DFT results

At the r2SCAN, Reuss's bound at 300 K level, Nb7TiN12 in Pm, monoclinic shows a Reuss bulk modulus at 300 K by r2SCAN of 305.3 GPa.
According to r2SCAN, Reuss's bound at 300 K, AlGaBeGeN4 in I-4, tetragonal has a Reuss bulk modulus at 300 K by r2SCAN of 198.4 GPa.
According to r2SCAN, Reuss's bound at 300 K, TaAlSrBaO6 in F-43m, cubic has a Reuss bulk modulus at 300 K by r2SCAN of 175.3 GPa.
At the r2SCAN, Reuss's bound at 300 K level, LaLuTiO5 in Pnma shows a Reuss bulk modulus at 300 K by r2SCAN of 121.7 GPa.
At the r2SCAN, Reuss's bound at 300 K level, Y6Ge4SiTe in Cmcm, orthorhombic shows a Reuss bulk modulus at 300 K by r2SCAN of 71.1 GPa.
According to r2SCAN, Reuss's bound at 300 K, 3C-SiC in F-43m has a Reuss bulk modulus at 300 K by r2SCAN of 221.0 GPa. When SiC (F-43m) is measured, the bulk modulus is 225 GPa (β (3C), 298 K, from elastic constants).